When Ti3O5 [P1] is calculated with r2SCAN+U, the C11 is 299 GPa, the C12 is 151 GPa, the C13 is 121 GPa, the C22 is 277 GPa, the C23 is 100 GPa and the C33 is 301 GPa.

When orthorhombic Ti3MoNi [Cmcm] is calculated with DFT-r2SCAN, the C11 is 247 GPa, the C12 is 104 GPa, the C13 is 130 GPa, the C22 is 257 GPa, the C23 is 104 GPa and the C33 is 248 GPa.

When triclinic C14H32N2O8P2 [P-1] is calculated with r2SCAN+rVV10, the C44 is 5.6 GPa, the C55 is 5.6 GPa, the C66 is 8.3 GPa, the C14 is -0.2 GPa, the C15 is 0.9 GPa and the C16 is 1.5 GPa.

We ran DFT-r2SCAN on tetragonal FeNi4Pt4 [I4/mmm] and found that its C11 is 354 GPa, its C12 is 147 GPa, its C13 is 190 GPa, its C33 is 300 GPa, its C44 is 115 GPa and its C66 is 65.4 GPa.

When triclinic C6H20CoN2O12 [P-1] is calculated with r2SCAN+U+rVV10, the C11 is 26.6 GPa, the C12 is 18.4 GPa, the C13 is 18.5 GPa, the C22 is 75.5 GPa, the C23 is 26.5 GPa and the C33 is 45.3 GPa.

When monoclinic La8Sn3Sb3 [C2] is calculated with r2SCAN+rVV10, the C46 is 0.2 GPa.

We ran DFT-r2SCAN on cubic VCrMnSi [F-43m] and found that its C11 is 324 GPa, its C12 is 160 GPa and its C44 is 155 GPa.

When monoclinic C7H4CdN4O3 [P21/c] is calculated with r2SCAN+rVV10, the C46 is 4.7 GPa.

When triclinic CsRe3O6F10 [P-1] is calculated with DFT-r2SCAN, the C44 is 5.4 GPa, the C55 is 7.4 GPa, the C66 is 4.4 GPa, the C14 is 0.7 GPa, the C15 is -1.3 GPa and the C16 is 1.5 GPa.

We ran DFT-r2SCAN on monoclinic Zr2TiSnO8 [P2] and found that its C11 is 302 GPa, its C12 is 167 GPa, its C13 is 170 GPa, its C22 is 248 GPa, its C23 is 96.1 GPa and its C33 is 319 GPa.

We ran DFT-r2SCAN on monoclinic Sr2Pt2Ga [C2/c] and found that its C11 is 122 GPa, its C12 is 50.6 GPa, its C13 is 60.7 GPa, its C22 is 105 GPa, its C23 is 48.9 GPa and its C33 is 117 GPa.

We ran DFT-r2SCAN on Ag2GaS3 [Imm2] and found that its C11 is 89.1 GPa, its C12 is 40.5 GPa, its C13 is 56.8 GPa, its C22 is 84.8 GPa, its C23 is 61.8 GPa and its C33 is 90.2 GPa.

We ran r2SCAN+rVV10 on monoclinic In2SiTe6 [C2/c] and found that its C11 is 62.3 GPa, its C12 is 18.7 GPa, its C13 is 14.4 GPa, its C22 is 27.7 GPa, its C23 is 10.0 GPa and its C33 is 17.0 GPa.

When Rb2PdSe16 [P-4b2] is calculated with r2SCAN+rVV10, the C11 is 35.0 GPa, the C12 is 15.8 GPa, the C13 is 14.0 GPa, the C33 is 28.1 GPa, the C44 is 6.0 GPa and the C66 is 11.8 GPa.

We ran DFT-r2SCAN on triclinic Mn3Se4 [P-1] and found that its C44 is 30.6 GPa, its C55 is 20.0 GPa, its C66 is 27.5 GPa, its C14 is -3.1 GPa, its C15 is 12.3 GPa and its C16 is -12.7 GPa.

We ran r2SCAN+rVV10 on triclinic Pr6RuBr10 [P-1] and found that its C45 is 4.0 GPa, its C46 is -1.8 GPa and its C56 is -0.3 GPa.

We ran DFT-r2SCAN on MgNi3In2 [P6/mmm] and found that its C11 is 164 GPa, its C12 is 81.3 GPa, its C13 is 62.4 GPa, its C33 is 236 GPa and its C44 is 43.4 GPa.

We ran r2SCAN+rVV10 on monoclinic Ba2Y3Te6 [C2/m] and found that its C46 is 12.5 GPa.

We ran DFT-r2SCAN on orthorhombic Cs2LiNd(BO3)2 [Pbcm] and found that its C11 is 93.9 GPa, its C12 is 32.8 GPa, its C13 is 39.8 GPa, its C22 is 100 GPa, its C23 is 35.2 GPa and its C33 is 116 GPa.

We ran DFT-r2SCAN on monoclinic Ti3Zn4Al2 [C2/m] and found that its C44 is 93.0 GPa, its C55 is 80.3 GPa, its C66 is 89.2 GPa, its C15 is -6.7 GPa, its C25 is -2.3 GPa and its C35 is -13.5 GPa.

When tetragonal YNi4In6 [I-42m] is calculated with DFT-r2SCAN, the C11 is 194 GPa, the C12 is 39.9 GPa, the C13 is 58.7 GPa, the C33 is 183 GPa, the C44 is 55.2 GPa and the C66 is 40.2 GPa.

When monoclinic Ba2Ti6O11N2 [Cm] is calculated with DFT-r2SCAN, the C44 is 91.7 GPa, the C55 is 54.1 GPa, the C66 is 84.2 GPa, the C15 is 0.2 GPa, the C25 is 3.2 GPa and the C35 is 9.9 GPa.

We ran DFT-r2SCAN on Ba3Bi2MgO9 [P-3m1] and found that its C11 is 219 GPa, its C12 is 65.3 GPa, its C13 is 62.3 GPa, its C33 is 228 GPa, its C44 is 71.5 GPa and its C14 is 5.7 GPa.

We ran DFT-r2SCAN on tetragonal V6Ga2N [I4/mmm] and found that its C11 is 223 GPa, its C12 is 161 GPa, its C13 is 135 GPa, its C33 is 280 GPa, its C44 is 124 GPa and its C66 is 121 GPa.

We ran DFT-r2SCAN on tetragonal SrAu4Sn6 [I-42m] and found that its C11 is 84.3 GPa, its C12 is 62.9 GPa, its C13 is 50.4 GPa, its C33 is 108 GPa, its C44 is 15.3 GPa and its C66 is 23.2 GPa.

When monoclinic Re3S4Br [P21/c] is calculated with DFT-r2SCAN, the C46 is -7.5 GPa.

We ran r2SCAN+rVV10 on CuGaTeSe [R3m] and found that its C11 is 84.8 GPa, its C12 is 62.0 GPa, its C13 is 37.3 GPa, its C33 is 108 GPa, its C44 is 23.6 GPa and its C14 is -7.2 GPa.

We ran DFT-r2SCAN on orthorhombic La7GdO12 [I212121] and found that its C11 is 168 GPa, its C12 is 97.6 GPa, its C13 is 98.0 GPa, its C22 is 167 GPa, its C23 is 97.4 GPa and its C33 is 169 GPa.

We ran DFT-r2SCAN on Cd(OH)2 [Cm] and found that its C11 is 86.9 GPa, its C12 is 54.9 GPa, its C13 is 55.9 GPa, its C22 is 93.6 GPa, its C23 is 44.2 GPa and its C33 is 85.7 GPa.

We ran DFT-r2SCAN on rhombohedral LaCu3Se3 [R-3] and found that its C11 is 111 GPa, its C12 is 41.3 GPa, its C13 is 38.7 GPa, its C33 is 120 GPa, its C44 is 7.1 GPa and its C14 is 0.3 GPa.

When monoclinic Hf3Pd4As4 [Pm] is calculated with DFT-r2SCAN, the C44 is 54.1 GPa, the C55 is 50.9 GPa, the C66 is 71.7 GPa, the C15 is 2.2 GPa, the C25 is 1.5 GPa and the C35 is 6.1 GPa.

We ran DFT-r2SCAN on eta2-CuAl [C2/m] and found that its C44 is 89.9 GPa, its C55 is 70.4 GPa, its C66 is 78.0 GPa, its C15 is 18.1 GPa, its C25 is 0.1 GPa and its C35 is 6.9 GPa.